Calculated properties

P(OMe)3 adsorbed on α-cristobalite SiO2(101) with 4.9 single silanols per nm², not dissociated, surface concentration 0.61E14 cm-2 by r2SCAN+rVV10 => slab deformation energy 0.21 eV, adsorbate contribution to the deformation energy 0.10 eV, interaction term of the adsorption energy, with adsorbate and surface in their deformed geometries -1.13 eV, nonlocal dispersion component of E_ads -0.30 eV